Relaxed structures from a DFT study of the reaction N-H* + SiH2(NEt2)2 → N-SiH2(NEt2)* + HNEt2 (first ligand exchange) on AlN(10-10), with one NH2 on each top Al and one H on each top N

They can include metastable forms, forms that only their symmetry keeps from distorting, and reference structures, such as a clean host or a free molecule. Many lattices were held, and may come from another functional. Learned potentials proposed many of the starting structures, and made any amorphous part.

A slab (48 Al, 8 C, 58 H, 62 N and 1 Si atoms), relaxed in r2SCAN+rVV10 with the first 72 atoms held:
177
Lattice="10.556 0 0 -4.6852 8.7729 0 0 0 32.5" pbc="T T F"
H 1.182 0.505 6
H 3.919 1.971 6
H 6.657 3.428 6
H -1.161 4.895 6
H 1.577 6.352 6
H 4.315 7.818 6
H 2.739 0.37 6.476
H 5.476 1.83 6.475
H 8.215 3.294 6.476
H 0.396 4.754 6.476
H 3.135 6.218 6.476
H 5.872 7.679 6.476
N 1.778 0.233 6.77
N 4.515 1.695 6.77
N 7.253 3.156 6.771
N -0.566 4.62 6.77
N 2.173 6.081 6.771
N 4.91 7.544 6.77
H 8.093 1.277 7.665
H 0.274 2.738 7.665
H 3.012 4.201 7.665
H 5.75 5.662 7.665
H -2.068 7.125 7.665
H 0.67 8.586 7.665
Al 1.391 0.721 8.49
Al 4.128 2.183 8.49
Al 6.866 3.645 8.49
Al -0.952 5.107 8.49
Al 1.786 6.569 8.49
Al 4.524 8.031 8.49
N 8.298 0.921 8.607
N 0.48 2.384 8.607
N 3.218 3.846 8.607
N 5.956 5.308 8.607
N -1.863 6.77 8.607
N 0.875 8.232 8.607
N 3.023 0.95 9.423
N 5.761 2.412 9.423
N -2.057 3.875 9.423
N 0.681 5.337 9.423
N 3.418 6.799 9.423
N -4.4 8.261 9.423
Al 6.633 0.752 9.457
Al 9.371 2.214 9.457
Al 1.553 3.676 9.457
Al 4.29 5.138 9.457
Al 7.028 6.6 9.457
Al -0.79 8.062 9.457
Al 0.003 0.001 11.213
N 6.924 0.212 11.232
Al 2.741 1.463 11.213
N -0.894 1.674 11.232
Al 5.479 2.925 11.213
N 1.843 3.136 11.232
Al -2.339 4.387 11.213
N 4.581 4.598 11.232
Al 0.398 5.849 11.213
N -3.237 6.06 11.232
Al 3.136 7.311 11.213
N -0.499 7.522 11.232
Al 5.278 0.001 12.131
N 1.648 0.213 12.116
Al 8.016 1.463 12.131
N 4.386 1.676 12.116
Al 0.198 2.925 12.131
N 7.124 3.138 12.116
Al 2.936 4.387 12.131
N -0.694 4.6 12.116
Al 5.673 5.849 12.131
N 2.043 6.062 12.116
Al -2.145 7.311 12.131
N 4.781 7.524 12.116
Al 1.369 0.732 13.904
N 8.295 0.944 13.919
Al 4.107 2.194 13.904
N 0.477 2.406 13.919
Al 6.845 3.656 13.904
N 3.214 3.868 13.919
Al -0.974 5.119 13.905
N 5.953 5.33 13.918
Al 1.764 6.58 13.905
N -1.865 6.793 13.918
Al 4.502 8.042 13.905
N 0.872 8.255 13.918
Al 6.65 0.731 14.82
N 3.015 0.942 14.802
Al -1.168 2.194 14.821
N 5.753 2.404 14.801
Al 1.569 3.657 14.82
N -2.065 3.867 14.802
Al 4.307 5.119 14.819
N 0.672 5.329 14.804
Al -3.511 6.58 14.819
N 3.41 6.791 14.803
Al -0.773 8.042 14.82
N -4.408 8.253 14.802
Al 10.54 0.02 16.577
N 6.931 0.217 16.609
Al 2.722 1.485 16.575
N -0.887 1.681 16.609
Al 5.464 2.945 16.575
N 1.85 3.144 16.609
Al 8.2 4.407 16.578
N 4.591 4.605 16.606
Al 0.381 5.868 16.579
N -3.228 6.068 16.607
Al 3.12 7.33 16.579
N -0.49 7.53 16.609
N 1.65 0.193 17.423
N 4.387 1.656 17.421
N 7.128 3.112 17.423
N -0.691 4.576 17.428
N 2.047 6.037 17.429
N 4.786 7.498 17.426
Al 8.036 1.45 17.539
Al 0.218 2.913 17.545
Al 2.959 4.374 17.537
Al 5.696 5.836 17.538
Al -2.126 7.304 17.534
Al 0.611 8.766 17.539
H 1.445 0.542 18.37
H 4.183 2.004 18.367
H 6.917 3.477 18.363
H -0.896 4.934 18.372
H 1.835 6.391 18.373
H 4.577 7.862 18.368
N 6.098 5.324 19.249
N 8.431 0.942 19.254
N 0.598 2.417 19.267
N 3.346 3.882 19.259
N -1.742 6.816 19.251
N 0.991 8.295 19.263
H 9.388 1.134 19.546
H 1.569 2.563 19.536
H 7.056 5.488 19.547
H -0.778 6.942 19.545
H 4.312 4 19.551
H 1.951 8.433 19.565
H 7.828 1.208 20.022
H 0.035 2.763 20.038
H 2.755 4.221 20.009
H 5.493 5.55 20.027
H -2.331 7.077 20.033
H 0.386 8.543 20.036
H 0.979 5.344 20.493
H 2.778 6.636 20.798
H 8.444 3.043 21.479
H 2.103 3.198 21.818
H 5.089 6.721 21.785
Si 0.527 5.459 21.903
C 2.932 6.869 21.857
H 2.997 7.968 21.921
H -0.819 6.083 21.99
H 9.351 1.648 22.08
H 4.27 5.179 22.128
C 4.252 6.258 22.318
H 1.043 1.946 22.414
C 8.78 2.53 22.386
C 1.405 2.96 22.631
N 0.291 3.901 22.58
N 1.774 6.41 22.614
H 7.897 2.182 22.933
C -0.932 3.471 23.239
H 4.425 6.413 23.386
H -1.526 4.358 23.489
H 2.978 2.244 23.941
C 1.707 6.993 23.949
H 1.667 8.094 23.859
C 2.165 2.977 23.954
H 2.596 3.966 24.13
H -0.69 2.986 24.197
H -0.426 6.765 24.31
H 2.633 6.77 24.499
H 1.511 2.733 24.796
C 0.528 6.514 24.779
H 0.562 5.432 24.928
H 0.551 6.994 25.761

A slab (48 Al, 8 C, 58 H, 62 N and 1 Si atoms), relaxed in r2SCAN+rVV10 with the first 72 atoms held:
177
Lattice="10.556 0 0 -4.6852 8.7729 0 0 0 32.5" pbc="T T F"
H 1.182 0.505 6
H 3.92 1.971 6
H 6.657 3.428 6
H -1.161 4.895 6
H 1.577 6.352 6
H 4.315 7.818 6
H 2.739 0.37 6.476
H 5.476 1.83 6.475
H 8.215 3.294 6.476
H 0.396 4.754 6.476
H 3.135 6.218 6.476
H 5.872 7.679 6.476
N 1.778 0.233 6.77
N 4.515 1.695 6.77
N 7.253 3.156 6.77
N -0.566 4.62 6.77
N 2.173 6.081 6.771
N 4.91 7.544 6.77
H 8.093 1.277 7.665
H 0.274 2.738 7.665
H 3.012 4.201 7.665
H 5.75 5.662 7.665
H -2.068 7.125 7.665
H 0.67 8.586 7.665
Al 1.391 0.721 8.49
Al 4.128 2.183 8.49
Al 6.866 3.645 8.49
Al -0.952 5.107 8.49
Al 1.786 6.569 8.49
Al 4.524 8.031 8.49
N 8.298 0.921 8.608
N 0.48 2.384 8.607
N 3.218 3.846 8.607
N 5.956 5.308 8.607
N -1.863 6.77 8.607
N 0.875 8.232 8.607
N 3.023 0.95 9.423
N 5.761 2.412 9.423
N -2.057 3.875 9.423
N 0.681 5.337 9.423
N 3.418 6.799 9.423
N -4.4 8.261 9.423
Al 6.633 0.752 9.457
Al 9.371 2.214 9.457
Al 1.553 3.676 9.457
Al 4.29 5.138 9.457
Al 7.028 6.6 9.457
Al -0.79 8.062 9.457
Al 0.003 0.001 11.213
N 6.924 0.212 11.232
Al 2.741 1.463 11.213
N -0.894 1.674 11.232
Al 5.479 2.925 11.213
N 1.844 3.136 11.232
Al -2.339 4.387 11.213
N 4.581 4.598 11.232
Al 0.398 5.849 11.213
N -3.237 6.06 11.232
Al 3.136 7.311 11.213
N -0.499 7.522 11.232
Al 5.278 0.001 12.131
N 1.648 0.214 12.116
Al 8.016 1.463 12.131
N 4.386 1.676 12.116
Al 0.198 2.925 12.131
N 7.124 3.138 12.116
Al 2.936 4.387 12.131
N -0.694 4.6 12.116
Al 5.673 5.849 12.131
N 2.043 6.062 12.116
Al -2.145 7.311 12.131
N 4.781 7.524 12.116
Al 1.368 0.732 13.905
N 8.296 0.944 13.919
Al 4.106 2.194 13.904
N 0.478 2.407 13.919
Al 6.845 3.656 13.904
N 3.214 3.869 13.919
Al -0.973 5.118 13.904
N 5.952 5.33 13.919
Al 1.765 6.581 13.905
N -1.866 6.793 13.918
Al 4.502 8.043 13.905
N 0.873 8.256 13.919
Al 6.651 0.732 14.821
N 3.014 0.943 14.803
Al -1.167 2.193 14.821
N 5.752 2.404 14.801
Al 1.569 3.657 14.821
N -2.064 3.866 14.8
Al 4.306 5.119 14.82
N 0.673 5.33 14.803
Al -3.512 6.581 14.818
N 3.411 6.793 14.805
Al -0.774 8.043 14.817
N -4.409 8.254 14.805
Al 10.542 0.02 16.582
N 6.935 0.219 16.611
Al 2.721 1.484 16.577
N -0.886 1.679 16.611
Al 5.46 2.947 16.573
N 1.851 3.144 16.61
Al -2.355 4.409 16.573
N 4.588 4.607 16.608
Al 0.382 5.869 16.577
N -3.229 6.069 16.605
Al 3.121 7.33 16.582
N -0.492 7.53 16.604
N 1.652 0.19 17.429
N 4.387 1.656 17.422
N 7.124 3.118 17.414
N -0.691 4.575 17.422
N 2.046 6.039 17.429
N 4.787 7.498 17.435
Al 8.036 1.46 17.539
Al 0.217 2.913 17.543
Al 2.956 4.377 17.544
Al 5.698 5.832 17.54
Al -2.124 7.3 17.535
Al 0.609 8.765 17.53
H 1.447 0.551 18.372
H 4.183 2.001 18.37
H 6.918 3.472 18.359
H -0.902 4.938 18.363
H 1.841 6.399 18.373
H 4.578 7.843 18.382
N -1.726 6.789 19.244
N 0.983 8.27 19.249
N 8.402 1.015 19.272
N 0.606 2.419 19.263
N 3.33 3.891 19.271
N 6.101 5.311 19.25
H 4.302 4.007 19.548
H 7.065 5.441 19.546
H -0.77 6.954 19.548
H 1.942 8.447 19.535
H 9.363 1.116 19.586
H 1.561 2.613 19.559
H 7.798 1.298 20.034
H -0.008 2.701 20.018
H 2.767 4.264 20.027
H 5.504 5.597 20.016
H -2.336 7.006 20.02
H 0.392 8.553 20.022
H 3.904 6.971 20.34
H 6.098 7.865 20.686
H 0.774 5.609 20.925
H 0.676 0.464 21.673
H 1.16 4.074 21.725
Si 3.501 7.379 21.712
C -4.354 8.194 21.728
H 2.343 8.311 21.734
C 0.743 5.074 21.881
H -2.301 7.529 22.037
H -0.308 4.952 22.167
H 4.655 4.953 22.152
H 7.029 6.275 22.323
C -3.304 7.341 22.436
N 4.896 8.126 22.365
H 3.289 3.962 22.616
N 2.926 6.037 22.613
H 8.335 1.805 22.679
H -0.47 2.049 22.71
C 3.809 4.902 22.852
C 1.523 5.842 22.945
H 1.061 6.826 23.085
C 9.24 1.646 23.273
H -3.272 7.563 23.506
C 9.427 0.161 23.569
H 1.445 5.325 23.911
H 3.875 8.559 24.129
H 10.291 0.018 24.233
H 9.15 2.225 24.197
C 4.349 4.863 24.277
H 4.991 3.991 24.433
H 4.931 5.765 24.479
H 3.533 4.816 25.003

A slab (48 Al, 36 H and 60 N atoms), relaxed in r2SCAN+rVV10 with the first 72 atoms held:
144
Lattice="10.556 0 0 -4.6852 8.7729 0 0 0 32.5" pbc="T T F"
H 1.182 0.505 6
H 3.92 1.971 6
H 6.657 3.428 6
H -1.161 4.895 6
H 1.577 6.352 6
H 4.315 7.818 6
H 2.739 0.37 6.476
H 5.476 1.83 6.475
H 8.215 3.294 6.476
H 0.396 4.754 6.476
H 3.135 6.218 6.476
H 5.872 7.679 6.476
N 1.778 0.233 6.77
N 4.515 1.695 6.77
N 7.253 3.156 6.77
N -0.566 4.62 6.77
N 2.173 6.081 6.771
N 4.91 7.544 6.77
H 8.093 1.277 7.665
H 0.274 2.738 7.665
H 3.012 4.201 7.665
H 5.75 5.662 7.665
H -2.068 7.125 7.665
H 0.67 8.586 7.665
Al 1.391 0.721 8.49
Al 4.128 2.183 8.49
Al 6.866 3.645 8.49
Al -0.952 5.107 8.49
Al 1.786 6.569 8.49
Al 4.524 8.031 8.49
N 8.298 0.921 8.608
N 0.48 2.384 8.607
N 3.218 3.846 8.607
N 5.956 5.308 8.607
N -1.863 6.77 8.607
N 0.875 8.232 8.607
N 3.023 0.95 9.423
N 5.761 2.412 9.423
N -2.057 3.875 9.423
N 0.681 5.337 9.423
N 3.418 6.799 9.423
N -4.4 8.261 9.423
Al 6.633 0.752 9.457
Al 9.371 2.214 9.457
Al 1.553 3.676 9.457
Al 4.29 5.138 9.457
Al 7.028 6.6 9.457
Al -0.79 8.062 9.457
Al 0.003 0.001 11.213
N 6.924 0.212 11.232
Al 2.741 1.463 11.213
N -0.894 1.674 11.232
Al 5.479 2.925 11.213
N 1.844 3.136 11.232
Al -2.339 4.387 11.213
N 4.581 4.598 11.232
Al 0.398 5.849 11.213
N -3.237 6.06 11.232
Al 3.136 7.311 11.213
N -0.499 7.522 11.232
Al 5.278 0.001 12.131
N 1.648 0.214 12.116
Al 8.016 1.463 12.131
N 4.386 1.676 12.116
Al 0.198 2.925 12.131
N 7.124 3.138 12.116
Al 2.936 4.387 12.131
N -0.694 4.6 12.116
Al 5.673 5.849 12.131
N 2.043 6.062 12.116
Al -2.145 7.311 12.131
N 4.781 7.524 12.116
Al 1.369 0.732 13.905
N 8.295 0.944 13.919
Al 4.107 2.194 13.905
N 0.477 2.406 13.919
Al 6.845 3.656 13.905
N 3.215 3.868 13.919
Al -0.974 5.118 13.905
N 5.953 5.33 13.919
Al 1.764 6.58 13.905
N -1.866 6.793 13.919
Al 4.502 8.043 13.904
N 0.872 8.255 13.919
Al 6.65 0.732 14.82
N 3.015 0.942 14.801
Al -1.168 2.194 14.821
N 5.753 2.404 14.802
Al 1.569 3.656 14.82
N -2.065 3.867 14.803
Al 4.308 5.118 14.82
N 0.672 5.328 14.802
Al -3.511 6.58 14.82
N 3.411 6.791 14.802
Al -0.773 8.042 14.82
N 6.147 8.253 14.802
Al 10.542 0.02 16.576
N 6.932 0.219 16.608
Al 2.724 1.483 16.576
N -0.886 1.68 16.609
Al 5.463 2.945 16.577
N 1.852 3.143 16.609
Al 8.199 4.408 16.577
N 4.591 4.605 16.609
Al 0.381 5.868 16.577
N -3.229 6.068 16.61
Al 3.119 7.331 16.576
N -0.491 7.528 16.609
N 1.652 0.19 17.422
N 4.39 1.651 17.424
N 7.127 3.115 17.424
N -0.691 4.575 17.427
N 2.047 6.038 17.422
N 4.784 7.501 17.426
Al 8.036 1.454 17.539
Al 0.219 2.911 17.542
Al 2.956 4.378 17.539
Al 5.694 5.837 17.542
Al -2.125 7.303 17.539
Al 0.614 8.76 17.542
H 1.444 0.557 18.363
H 4.184 2 18.37
H 6.921 3.477 18.366
H -0.898 4.927 18.372
H 1.838 6.405 18.363
H 4.577 7.849 18.372
N 8.408 0.974 19.265
N 0.618 2.408 19.255
N 3.332 3.894 19.263
N 6.086 5.339 19.257
N -1.748 6.816 19.263
N 1.012 8.256 19.255
H 9.373 1.073 19.567
H 1.576 2.584 19.551
H 4.297 4.007 19.558
H 7.045 5.502 19.554
H -0.782 6.932 19.554
H 1.969 8.431 19.55
H 7.819 1.288 20.027
H 0.011 2.643 20.03
H 2.744 4.2 20.028
H 5.481 5.585 20.031
H -2.334 7.123 20.03
H 0.405 8.49 20.031

A slab (48 Al, 4 C, 47 H, 61 N and 1 Si atoms), relaxed in r2SCAN+rVV10 with the first 72 atoms held:
161
Lattice="10.556 0 0 -4.6852 8.7729 0 0 0 32.5" pbc="T T F"
H 1.182 0.505 6
H 3.919 1.971 6
H 6.657 3.428 6
H -1.161 4.895 6
H 1.577 6.352 6
H 4.315 7.818 6
H 2.739 0.37 6.476
H 5.476 1.83 6.475
H 8.215 3.294 6.476
H 0.396 4.754 6.476
H 3.135 6.218 6.476
H 5.872 7.679 6.476
N 1.778 0.233 6.77
N 4.515 1.695 6.77
N 7.253 3.156 6.771
N -0.566 4.62 6.77
N 2.173 6.081 6.771
N 4.91 7.544 6.77
H 8.093 1.277 7.665
H 0.274 2.738 7.665
H 3.012 4.201 7.665
H 5.75 5.662 7.665
H -2.068 7.125 7.665
H 0.67 8.586 7.665
Al 1.391 0.721 8.49
Al 4.128 2.183 8.49
Al 6.866 3.645 8.49
Al -0.952 5.107 8.49
Al 1.786 6.569 8.49
Al 4.524 8.031 8.49
N 8.298 0.921 8.607
N 0.48 2.384 8.607
N 3.218 3.846 8.607
N 5.956 5.308 8.607
N -1.863 6.77 8.607
N 0.875 8.232 8.607
N 3.023 0.95 9.423
N 5.761 2.412 9.423
N -2.057 3.875 9.423
N 0.681 5.337 9.423
N 3.418 6.799 9.423
N -4.4 8.261 9.423
Al 6.633 0.752 9.457
Al 9.371 2.214 9.457
Al 1.553 3.676 9.457
Al 4.29 5.138 9.457
Al 7.028 6.6 9.457
Al -0.79 8.062 9.457
Al 0.003 0.001 11.213
N 6.924 0.212 11.232
Al 2.741 1.463 11.213
N -0.894 1.674 11.232
Al 5.479 2.925 11.213
N 1.843 3.136 11.232
Al -2.339 4.387 11.213
N 4.581 4.598 11.232
Al 0.398 5.849 11.213
N -3.237 6.06 11.232
Al 3.136 7.311 11.213
N -0.499 7.522 11.232
Al 5.278 0.001 12.131
N 1.648 0.213 12.116
Al 8.016 1.463 12.131
N 4.386 1.676 12.116
Al 0.198 2.925 12.131
N 7.124 3.138 12.116
Al 2.936 4.387 12.131
N -0.694 4.6 12.116
Al 5.673 5.849 12.131
N 2.043 6.062 12.116
Al -2.145 7.311 12.131
N 4.781 7.524 12.116
Al 1.369 0.733 13.904
N 8.295 0.944 13.919
Al 4.107 2.194 13.905
N 0.476 2.407 13.919
Al 6.845 3.656 13.904
N 3.213 3.868 13.918
Al -0.974 5.118 13.905
N 5.952 5.331 13.918
Al 1.763 6.581 13.903
N -1.864 6.793 13.92
Al 4.502 8.043 13.904
N 0.871 8.256 13.92
Al 6.649 0.734 14.82
N 3.014 0.941 14.804
Al -1.169 2.193 14.822
N 5.753 2.406 14.803
Al 1.568 3.656 14.82
N 8.49 3.866 14.802
Al 4.307 5.118 14.818
N 0.672 5.33 14.804
Al -3.511 6.581 14.818
N 3.408 6.79 14.799
Al -0.773 8.043 14.824
N -4.406 8.254 14.801
Al 10.542 0.021 16.575
N 6.928 0.22 16.608
Al 2.721 1.482 16.577
N -0.887 1.681 16.612
Al 5.465 2.946 16.578
N 1.849 3.142 16.608
Al 8.199 4.403 16.576
N 4.589 4.604 16.605
Al 0.377 5.87 16.577
N -3.229 6.064 16.604
Al 3.118 7.336 16.569
N -0.489 7.533 16.619
N 1.652 0.185 17.43
N 4.384 1.66 17.42
N 7.131 3.109 17.432
N -0.692 4.575 17.424
N 2.044 6.042 17.421
N 4.783 7.498 17.407
Al 5.296 0.006 17.543
Al 0.218 2.914 17.542
Al 2.957 4.373 17.534
Al 5.689 5.843 17.531
Al -2.128 7.293 17.542
Al 8.038 1.441 17.551
H 4.573 7.876 18.345
H 1.447 0.538 18.375
H 4.168 2.021 18.362
H 6.927 3.475 18.372
H -0.909 4.922 18.368
H 1.869 6.352 18.382
N 8.46 0.881 19.238
N 0.591 2.43 19.264
N 3.338 3.912 19.254
N 6.071 5.362 19.251
N -1.754 6.754 19.254
N 1 8.439 19.304
H 9.408 1.076 19.549
H 7.037 5.509 19.533
H -0.788 6.871 19.545
H 1.993 8.26 19.451
H 1.555 2.502 19.574
H 4.287 4.072 19.577
H 7.841 0.97 20.035
H -0.001 2.706 20.038
H 2.709 4.077 20.028
H 5.48 5.651 20.021
H -2.321 7.076 20.03
H 5.963 2.662 20.282
H 3.674 0.849 20.38
Si 4.947 0.164 20.763
H 8.262 2.678 21.292
C 6.093 2.585 21.369
H 7.457 4.251 21.404
N 5.949 1.18 21.743
C 7.427 3.215 21.749
H -0.066 7.797 21.668
H 5.28 3.19 21.811
H 7.575 3.22 22.832
H 2.912 8.097 22.944
C 6.13 0.892 23.166
H 8.304 0.926 23.166
H 5.343 0.208 23.507
C 7.486 0.272 23.478
H 5.993 1.818 23.74
H 7.59 0.074 24.55

A slab (48 Al, 4 C, 47 H, 61 N and 1 Si atoms), relaxed in r2SCAN+rVV10 with the first 72 atoms held:
161
Lattice="10.556 0 0 -4.6852 8.7729 0 0 0 32.5" pbc="T T F"
H 1.182 0.505 6
H 3.919 1.971 6
H 6.657 3.428 6
H -1.161 4.895 6
H 1.577 6.352 6
H 4.315 7.818 6
H 2.739 0.37 6.476
H 5.476 1.83 6.475
H 8.215 3.294 6.476
H 0.396 4.754 6.476
H 3.135 6.218 6.476
H 5.872 7.679 6.476
N 1.778 0.233 6.77
N 4.515 1.695 6.77
N 7.253 3.156 6.771
N -0.566 4.62 6.77
N 2.173 6.081 6.771
N 4.91 7.544 6.77
H 8.093 1.277 7.665
H 0.274 2.738 7.665
H 3.012 4.201 7.665
H 5.75 5.662 7.665
H -2.068 7.125 7.665
H 0.67 8.586 7.665
Al 1.391 0.721 8.49
Al 4.128 2.183 8.49
Al 6.866 3.645 8.49
Al -0.952 5.107 8.49
Al 1.786 6.569 8.49
Al 4.524 8.031 8.49
N 8.298 0.921 8.607
N 0.48 2.384 8.607
N 3.218 3.846 8.607
N 5.956 5.308 8.607
N -1.863 6.77 8.607
N 0.875 8.232 8.607
N 3.023 0.95 9.423
N 5.761 2.412 9.423
N -2.057 3.875 9.423
N 0.681 5.337 9.423
N 3.418 6.799 9.423
N -4.4 8.261 9.423
Al 6.633 0.752 9.457
Al 9.371 2.214 9.457
Al 1.553 3.676 9.457
Al 4.29 5.138 9.457
Al 7.028 6.6 9.457
Al -0.79 8.062 9.457
Al 0.003 0.001 11.213
N 6.924 0.212 11.232
Al 2.741 1.463 11.213
N -0.894 1.674 11.232
Al 5.479 2.925 11.213
N 1.843 3.136 11.232
Al -2.339 4.387 11.213
N 4.581 4.598 11.232
Al 0.398 5.849 11.213
N -3.237 6.06 11.232
Al 3.136 7.311 11.213
N -0.499 7.522 11.232
Al 5.278 0.001 12.131
N 1.648 0.213 12.116
Al 8.016 1.463 12.131
N 4.386 1.676 12.116
Al 0.198 2.925 12.131
N 7.124 3.138 12.116
Al 2.936 4.387 12.131
N -0.694 4.6 12.116
Al 5.673 5.849 12.131
N 2.043 6.062 12.116
Al -2.145 7.311 12.131
N 4.781 7.524 12.116
Al 1.369 0.732 13.905
N 8.295 0.944 13.919
Al 4.106 2.194 13.905
N 0.477 2.407 13.919
Al 6.844 3.656 13.904
N 3.214 3.869 13.919
Al -0.974 5.118 13.905
N 5.951 5.33 13.917
Al 1.764 6.581 13.904
N -1.865 6.793 13.92
Al 4.502 8.043 13.904
N 0.872 8.256 13.919
Al 6.649 0.734 14.819
N 3.015 0.942 14.802
Al -1.168 2.193 14.82
N 5.752 2.406 14.802
Al 1.569 3.656 14.821
N 8.49 3.866 14.801
Al 4.306 5.118 14.82
N 0.673 5.33 14.803
Al -3.513 6.58 14.817
N 3.409 6.791 14.803
Al -0.772 8.043 14.821
N -4.408 8.253 14.802
Al 10.543 0.02 16.578
N 6.931 0.221 16.608
Al 2.721 1.483 16.576
N -0.886 1.68 16.609
Al 5.461 2.947 16.576
N 1.85 3.144 16.61
Al 8.199 4.405 16.575
N 4.587 4.606 16.609
Al 0.378 5.866 16.577
N -3.232 6.064 16.603
Al 3.119 7.334 16.575
N -0.487 7.53 16.613
N 1.654 0.186 17.424
N 4.386 1.656 17.421
N 7.126 3.113 17.425
N -0.691 4.571 17.422
N 2.044 6.042 17.426
N 4.783 7.499 17.425
Al 8.037 1.454 17.54
Al 0.218 2.911 17.545
Al 2.956 4.376 17.542
Al 5.694 5.836 17.542
Al -2.127 7.294 17.531
Al 0.611 8.77 17.539
H 1.451 0.538 18.37
H 4.173 2.011 18.364
H 6.917 3.47 18.368
H -0.913 4.939 18.359
H 1.859 6.375 18.379
H 4.579 7.852 18.37
N -1.744 6.749 19.229
N 8.414 0.948 19.26
N 0.601 2.402 19.26
N 3.332 3.909 19.263
N 6.076 5.34 19.259
N 1.032 8.399 19.289
H 2.052 8.431 19.382
H 9.384 1.058 19.547
H 1.563 2.519 19.565
H 4.288 4.022 19.585
H 7.04 5.452 19.558
H -0.801 6.909 19.57
H 7.834 1.251 20.034
H 0.003 2.663 20.035
H 2.712 4.1 20.038
H 5.481 5.6 20.036
H -2.348 6.991 20.004
H 3.725 0.885 20.511
Si 5.017 0.179 20.745
H -0.378 5.043 21.05
H 1.608 6.567 21.146
H 5.942 1.178 21.385
N -0.016 7.658 21.832
H -2.765 8.156 21.85
C 0.195 5.177 21.973
C 0.894 6.533 21.978
H 0.928 4.367 22.057
H -2.467 6.491 22.384
C -2.373 7.543 22.668
H -0.496 5.081 22.816
H 1.489 6.631 22.903
C -0.918 7.906 22.954
H 3.812 0.194 23.246
H -2.999 7.721 23.548
H -0.558 7.347 23.828

A slab (48 Al, 4 C, 47 H, 61 N and 1 Si atoms), relaxed in r2SCAN+rVV10 with the first 72 atoms held:
161
Lattice="10.556 0 0 -4.6852 8.7729 0 0 0 32.5" pbc="T T F"
H 1.182 0.505 6
H 3.919 1.971 6
H 6.657 3.428 6
H -1.161 4.895 6
H 1.577 6.352 6
H 4.315 7.818 6
H 2.739 0.37 6.476
H 5.476 1.83 6.475
H 8.215 3.294 6.476
H 0.396 4.754 6.476
H 3.135 6.218 6.476
H 5.872 7.679 6.476
N 1.778 0.233 6.77
N 4.515 1.695 6.77
N 7.253 3.156 6.771
N -0.566 4.62 6.77
N 2.173 6.081 6.771
N 4.91 7.544 6.77
H 8.093 1.277 7.665
H 0.274 2.738 7.665
H 3.012 4.201 7.665
H 5.75 5.662 7.665
H -2.068 7.125 7.665
H 0.67 8.586 7.665
Al 1.391 0.721 8.49
Al 4.128 2.183 8.49
Al 6.866 3.645 8.49
Al -0.952 5.107 8.49
Al 1.786 6.569 8.49
Al 4.524 8.031 8.49
N 8.298 0.921 8.607
N 0.48 2.384 8.607
N 3.218 3.846 8.607
N 5.956 5.308 8.607
N -1.863 6.77 8.607
N 0.875 8.232 8.607
N 3.023 0.95 9.423
N 5.761 2.412 9.423
N -2.057 3.875 9.423
N 0.681 5.337 9.423
N 3.418 6.799 9.423
N -4.4 8.261 9.423
Al 6.633 0.752 9.457
Al 9.371 2.214 9.457
Al 1.553 3.676 9.457
Al 4.29 5.138 9.457
Al 7.028 6.6 9.457
Al -0.79 8.062 9.457
Al 0.003 0.001 11.213
N 6.924 0.212 11.232
Al 2.741 1.463 11.213
N -0.894 1.674 11.232
Al 5.479 2.925 11.213
N 1.843 3.136 11.232
Al -2.339 4.387 11.213
N 4.581 4.598 11.232
Al 0.398 5.849 11.213
N -3.237 6.06 11.232
Al 3.136 7.311 11.213
N -0.499 7.522 11.232
Al 5.278 0.001 12.131
N 1.648 0.213 12.116
Al 8.016 1.463 12.131
N 4.386 1.676 12.116
Al 0.198 2.925 12.131
N 7.124 3.138 12.116
Al 2.936 4.387 12.131
N -0.694 4.6 12.116
Al 5.673 5.849 12.131
N 2.043 6.062 12.116
Al -2.145 7.311 12.131
N 4.781 7.524 12.116
Al 1.369 0.731 13.905
N 8.296 0.944 13.918
Al 4.107 2.194 13.905
N 0.478 2.406 13.918
Al 6.845 3.656 13.904
N 3.214 3.868 13.919
Al -0.974 5.118 13.905
N 5.952 5.33 13.918
Al 1.764 6.58 13.905
N -1.865 6.793 13.92
Al 4.503 8.042 13.905
N 0.872 8.255 13.919
Al 6.65 0.734 14.818
N 3.015 0.941 14.803
Al -1.167 2.193 14.82
N 5.753 2.406 14.802
Al 1.569 3.656 14.821
N -2.065 3.866 14.801
Al 4.307 5.118 14.82
N 0.673 5.329 14.803
Al -3.511 6.58 14.82
N 3.41 6.79 14.802
Al -0.772 8.042 14.822
N -4.407 8.253 14.803
Al 10.544 0.019 16.578
N 6.933 0.221 16.604
Al 2.722 1.482 16.577
N -0.884 1.679 16.608
Al 5.461 2.946 16.576
N 1.851 3.143 16.609
Al 8.2 4.405 16.576
N 4.589 4.606 16.609
Al 0.38 5.865 16.578
N -3.23 6.065 16.607
Al 3.12 7.334 16.574
N -0.486 7.529 16.615
N 1.655 0.185 17.427
N 4.387 1.655 17.42
N 7.127 3.114 17.425
N -0.69 4.571 17.423
N 2.045 6.04 17.425
N 4.784 7.5 17.424
Al 8.038 1.454 17.538
Al 0.219 2.911 17.544
Al 2.957 4.374 17.541
Al 5.694 5.837 17.542
Al -2.123 7.293 17.54
Al 0.613 8.771 17.536
H 1.451 0.54 18.372
H 4.173 2.012 18.363
H 6.918 3.468 18.369
H -0.912 4.936 18.361
H 1.858 6.376 18.377
H 4.581 7.853 18.369
N -1.741 6.751 19.241
N 8.419 0.95 19.258
N 0.602 2.405 19.259
N 3.338 3.897 19.259
N 6.068 5.347 19.263
N 1.053 8.4 19.279
H 2.075 8.436 19.358
H 9.389 1.071 19.538
H 1.566 2.519 19.562
H 4.295 4.023 19.576
H 7.031 5.454 19.566
H -0.797 6.898 19.587
H 7.842 1.261 20.032
H 0.009 2.669 20.035
H 2.72 4.097 20.035
H 5.47 5.612 20.036
H -2.349 6.991 20.014
H 3.735 0.796 20.564
Si 5.066 0.154 20.756
H -0.133 4.987 21.07
H 1.78 6.596 21.067
H 5.959 1.197 21.37
N 0.15 7.612 21.849
C 1.116 6.529 21.938
H 1.248 4.364 22.008
C 0.478 5.143 21.965
H -2.614 7.939 22.064
H -2.172 6.31 22.597
H -0.165 5.016 22.84
H 1.756 6.651 22.829
C -2.125 7.37 22.86
C -0.681 7.832 23.029
H 4.001 0.128 23.29
H -2.694 7.526 23.781
H -0.223 7.322 23.887
